Simulation summary

Formula; System; Theory; Remark; Atoms-in-molecules (AIM) Bader charge of Y [e]; Total Bader charge of the ligands [e]; Outward displacement of the Y atom [angstrom]; Bond length from the Y atom to its nearest bonded surface atom [angstrom]; CN of Y to the surface (remaining bonds, excluding ligands)
fluorinated (111)-oriented slab of bixbyite Y2O3 with 3.1 × 10¹⁴ fluorine atoms per cm²; top Y atom (originally bonded to 3 O and 3 F) carrying 1 py (py = pyridine), 1.94 nm² surface cell; r2SCAN+rVV10; a state may be metastable; 2.26; 0.04; 0.18; 2.22; 6